Calculated properties

Formula & Space group & Case & Functional & Magnetization M [μB per atom] \\
\hline
Mn3PtO & P-4m2 & +1.6% uniaxial strain along [110], other dimensions held & DFT (PBEsol) & 0.00 \\